{"compound": "NaAgXeO2", "space_group": "No. 2", "method": "DFT-r2SCAN", "cell volume per atom [Å^3/atom]": 23.8}
{"compound": "half-Heusler LiCdP", "method": "DFT-r2SCAN", "bulk modulus B0 [GPa]": 59}
{"compound": "ScNi4P2", "space_group": "No. 136", "method": "DFT-r2SCAN", "calculated Eg [eV]": 0.00}
{"compound": "HfTiSbSe6", "space_group": "P312", "method": "r2SCAN+rVV10", "formation energy from the elements [eV atom⁻¹]": -0.88}
{"compound": "Ru3O4", "space_group": "No. 14", "method": "DFT-r2SCAN", "maximum magnetic moment on an individual atom [μB]": 0.74, "magnetization [T]": 0.00, "abs(P(EF)) [%]": 0.00}
{"compound": "Ti2O3", "space_group": "No. 70", "method": "r2SCAN+U", "bulk modulus B0 [GPa]": 150, "expt.": "Ti2O3 (R-3c): bulk modulus 208 GPa"}
{"compound": "Mn3B", "space_group": "No. 63", "method": "DFT-r2SCAN", "net magnetic moment μ [μB per atom]": 0.00}
{"compound": "NiScAlS4", "space_group": "P2/m", "method": "r2SCAN+rVV10", "net magnetic moment μ [μB per atom]": 0.00}